RPBE//rev-vdW-DF2 run on CH2CH on Ni-terminated delta-Ni2Si(100) (axes b < a < c) (remark: the same calculation in rev-vdW-DF2 missed its lab check) finished: ΔEf [CH4(g)/H2(g) reference] = 2.46 eV
r²SCAN+rVV10//rev-vdW-DF2 run on incoming H atom adsorbed on Mo(110) with 1.7 C6H6 per nm² already on the surface, slab area 1.75 × 10⁻¹⁴ cm² per cell (remark: the same calculation in rev-vdW-DF2 missed its lab check on clean surfaces) finished: ΔE_form, H2(g) reference = -0.82 eV
DFT-HSE06 run on nitrogen-on-oxygen substitutional defect in amorphous indium-gallium-zinc oxide (In:Ga:Zn molar ratio of 1:3:2), O position with first-shell Ga at 1.86, 1.89 Å and In at 2.19 Å in the undefected host, EF at the CB minimum, (1/2)N2 and (1/2)O2 as energy references (remark: a learned potential made the glass; not checked against measurements, and a related check on crystals missed; one site in one model) finished: ΔEf (charge -1) = 3.38 eV
DFT-HSE06 run on fluorine-on-oxygen substitutional defect in amorphous indium-gallium-zinc oxide (In:Ga:Zn molar ratio of 4:2:3), threefold O site in the pristine host with Ga at 1.85 Å and In at 2.09 and 2.14 Å, EF = EC, ½F2 and ½O2 as references (remark: a learned potential made the glass; not checked against measurements; one site in one model) finished: ΔEf (charge +1) = -1.07 eV, ΔEf (charge -1) = 0.28 eV
r²SCAN+rVV10//rev-vdW-DF2 run on CHCHCHCHCH on Ru(0001) (remark: the same calculation in rev-vdW-DF2 missed its lab check) finished: ΔEf [CH4(g)/H2(g) reference] = 3.78 eV
RPBE//rev-vdW-DF2 run on SiH3SiH2SiH2 adsorbed on Si-terminated PtSi(011) (axes b < a < c) (remark: the same calculation in rev-vdW-DF2 missed its lab check) finished: ΔEf [SiH4(g)/H2(g) reference] = -0.27 eV
r²SCAN+rVV10//rev-vdW-DF2 run on BH adsorbed on the Rh(111) surface precovered with 13.9 × 10^14 F atoms/cm², slab area 1.01 × 10⁻¹⁴ cm² per cell (remark: the same calculation in rev-vdW-DF2 missed its lab check on clean surfaces; an adsorbed state may be short-lived; the slab's lower magnetic state isn't used) finished: ΔEf [BH3(g)/H2(g) reference] = -1.03 eV, weakening of adsorption relative to the clean surface (positive if weaker) = 1.07 eV
DD-PBE0 run on fluorine interstitial in a-In2O3, fluoride site at q = -1, F–In bond lengths 2.21 and 2.34 Å, Fermi level at the CBM, referenced to ½F2 (remark: a learned potential made the glass; not checked against measurements; one site in one model) finished: ΔEf (charge -1) = -2.88 eV
HSE06 (relaxed in HSE06) run on Cl on O's site in amorphous Ga-Zn oxide (Ga:Zn = 2:1), at an O site originally bonded to Ga at 1.87 Å, Ga at 1.90 Å, Ga at 1.94 Å, Fermi level at the conduction band minimum, against ½Cl2 and ½O2 (remark: a learned potential made the glass; not checked against measurements; one site in one model) finished: ΔEf (charge +1) = 3.06 eV, ΔEf (charge -1) = 3.28 eV
DFT-r2SCAN run on interstitial chlorine in amorphous InGaZnO4 quenched at 3 K/ps, where at net charge -1 it sits as a chloride ion forming a 2.56 Å Cl–Zn bond plus 2.62 Å and 3.00 Å Cl–In bonds, electron chemical potential at the CBM, referred to (1/2)Cl2 (remark: a learned potential made the glass; not checked against measurements; one site in one model) finished: ΔEf (charge -1) = -0.57 eV
RPBE//rev-vdW-DF2 run on SiIN(CH3)2 adsorbed on Si-terminated TaSi2(10-12) (remark: the same calculation in rev-vdW-DF2 missed its lab check) finished: formation energy with respect to gaseous CH4, NH3, SiH4, HI and H2 = 0.99 eV
DFT-r2SCAN run on O interstitial in an amorphous In-Zn mixed oxide (In:Zn = 1:1 by moles of metal), mean over sites, EF = Ec, versus ½O2 (remark: a learned potential made the glass; not checked against measurements, and a related check on crystals missed) finished: ΔEf (charge 0) = 0.67 eV, ΔEf (charge -2) = -0.20 eV
optB88-vdW//rev-vdW-DF2 run on CCHNHC on Ni(111) (remark: the same calculation in rev-vdW-DF2 missed its lab check) finished: formation energy relative to CH4(g), NH3(g) and H2(g) = 4.14 eV
DFT-HSE06 run on self-trapped holes (a peroxide at charge +2) in amorphous In-Ga oxide (In:Ga = 1:5), on atoms within a few Å of an O site at the top of the valence band, originally bonded to Ga at 1.86 Å, In at 2.03 Å, In at 2.13 Å, Fermi level at the conduction band minimum, against the perfect film (remark: a learned potential made the glass; not checked against measurements, and a related check on crystals missed; a single hole may be bound too weakly; one site in one model) finished: ΔEf (charge +1) = 2.26 eV
RPBE//rev-vdW-DF2 run on star-C4 adsorbed on Si-terminated IrSi(011) (axes b < a < c), star-C4: three bare carbon atoms around a fourth (remark: the same calculation in rev-vdW-DF2 missed its lab check) finished: ΔEf [CH4(g)/H2(g) reference] = 10.04 eV
optB88-vdW//rev-vdW-DF2 run on Al(dmap)(CH3) adsorbed on Al-terminated θ-CuAl2(001) precovered with 10.9 O per nm², 1.83 nm² cell, dmap: 1-dimethylamino-2-propoxide (remark: the same calculation in rev-vdW-DF2 missed its lab check on clean surfaces; the surface itself rearranges; the layer rearranges into a lower form than its reference) finished: formation energy referenced to solid Al and gas-phase CH4, H2O, NH3 and H2 = 0.74 eV
rev-vdW-DF2 run on CCHCHCHC on the Ni/Si-terminated NiSi(010) surface (b < a < c setting) (remark: this method missed its lab check; the surface itself rearranges) finished: ΔEf [CH4(g)/H2(g) reference] = 5.87 eV
DD-PBE0 run on interstitial N2 in a-InGaZnO with In:Ga:Zn = 4:1:1, next to a void, where at charge 0 it settles as molecular N2, both N atoms lacking metal bonds, Fermi level at the bottom of the conduction band, N2 gas as the reference state (remark: a learned potential made the glass; not checked against measurements; without dispersion; one site in one model) finished: ΔEf (charge 0) = 1.46 eV
rev-vdW-DF2 run on CHCHCCHCH on Si-terminated NiSi2(111) (remark: this method missed its lab check) finished: ΔEf [CH4(g)/H2(g) reference] = 5.75 eV
RPBE//rev-vdW-DF2 run on CoH(PF3) adsorbed on Co(0001) (remark: the same calculation in rev-vdW-DF2 missed its lab check; a ligand is bound by another atom than usual; some starts fell apart, so it may be short-lived) finished: ΔEf [Co(s), HF(g), PH3(g), H2(g) reference] = -0.97 eV
r²SCAN+rVV10//rev-vdW-DF2 run on Ru(CH3C(O)CC(CH3)O)(acac)2 adsorbed on Al-terminated RuAl(100), acac: acetylacetonate (remark: the same calculation in rev-vdW-DF2 missed its lab check; close to its periodic image, so may depend on the cell's size) finished: ΔEf [Ru(s), CH4(g), H2O(g), H2(g) reference] = 13.28 eV
RPBE//rev-vdW-DF2 run on CCHCHCHCHC adsorbed on Si-terminated Mo3Si(110) (remark: the same calculation in rev-vdW-DF2 missed its lab check) finished: ΔEf [CH4(g)/H2(g) reference] = 9.06 eV
DFT-r2SCAN run on one Cl atom replacing one O atom in amorphous In-Ga oxide (In:Ga atomic ratio 2:1), oxygen position formerly bound to four indium atoms at 2.08, 2.14, 2.15 and 2.40 Å, Fermi level at the bottom of the conduction band, relative to half a molecule each of Cl2 and O2 (remark: a learned potential made the glass; not checked against measurements; one site in one model) finished: ΔEf (charge +1) = 2.00 eV
HISS run on O-vacancy defect near the interface of an amorphous HfO2 film on amorphous In3GaZn2O8, at a depth of 6.6 Å in amorphous In3GaZn2O8 from interface 2, with 1 Ga, 1 In and 1 Zn nearest neighbors, EF = E_VBM of a-In3GaZn2O8, relative to molecular O2 (remark: one site in one model; the defect moves or rebonds away from this site; a nearby site is lower; a lower state of another sort isn't counted; not converged with the cell's size; a lower structure may be missing; not checked against measurements) finished: ΔEf, charge state +2 = -0.57 eV
DFT-HSE06 run on N on O's site in amorphous In-Ga oxide (In:Ga = 1:2), at an O site originally bonded to Ga at 1.83 Å, In at 2.06 Å, In at 2.15 Å, Fermi level at the conduction band minimum, against ½N2 and ½O2 (remark: a learned potential made the glass; not checked against measurements, and a related check on crystals missed; one site in one model) finished: ΔEf (charge +1) = 4.86 eV, ΔEf (charge -1) = 2.99 eV
HISS run on interstitial C near the interface of SiO2 on 4H-SiC(11-20), 2.2 Å into the amorphous SiO2 from interface 1, bonded to 1 O + 1 Si at charge +2, bonded to 1 O + 2 Si at charge -2, Fermi level at the VBM of 4H-SiC, against graphite (remark: one site in one model; includes a wider rearrangement of the stack; not converged with the cell's size; not checked against measurements) finished: ΔEf, charge state -2 = 13.12 eV
RPBE//rev-vdW-DF2 run on SiH3SiHSiH3 adsorbed on Si/Ti-terminated C54-TiSi2(131) (axes a < b < c) (remark: the same calculation in rev-vdW-DF2 missed its lab check) finished: ΔEf [SiH4(g)/H2(g) reference] = -0.99 eV
RPBE//rev-vdW-DF2 run on SiHI on Cu(111) (remark: the same calculation in rev-vdW-DF2 missed its lab check) finished: formation energy relative to SiH4(g), HI(g) and H2(g) = -0.57 eV
HISS run on nitrogen vacancy near the Si4O5N2/Si(001) interface, depth 0.1 Å from interface 2 into amorphous Si4O5N2, site bonded to 3 Si, EF at VBM(Si), relative to gas-phase N2 molecules (remark: one site in one model; includes a wider rearrangement of the stack; not checked against measurements) finished: ΔEf, charge state -1 = 4.62 eV
DD-PBE0 run on O interstitial in an amorphous Ga-Zn mixed oxide (Ga:Zn = 1:1 by moles of metal), at a site where it rests at charge 0 as a peroxide ion, with O bonded to Zn at 2.10 Å, Ga at 2.25 Å, Ga at 2.27 Å, Zn at 2.34 Å, and O bonded to Zn at 1.98 Å, Zn at 2.06 Å, Zn at 2.06 Å, Fermi level at the conduction band minimum, against ½O2 (remark: a learned potential made the glass; not checked against measurements, and a related check on crystals missed; one site in one model) finished: ΔEf (charge 0) = 1.30 eV, ΔEf (charge -2) = -2.84 eV
rev-vdW-DF2 run on SiI adsorbed on Si-terminated NbSi2(10-12) (remark: this method missed its lab check; a pose with a barely broken bond is lower; some starts fell apart, so it may be short-lived) finished: formation energy relative to SiH4(g), HI(g) and H2(g) = -1.77 eV
optB88-vdW//rev-vdW-DF2 run on IrCp adsorbed on Ir(211) (remark: the same calculation in rev-vdW-DF2 missed its lab check) finished: formation energy E_f with respect to solid iridium and gaseous CH4 and H2 = 3.78 eV